WSiC2 (P-4m2) by revPBE (remark: doubtful: the cell and its end members may not have kept one structure) → energy of mixing from SiC and WC in the F-43m structure 329.3 meV/atom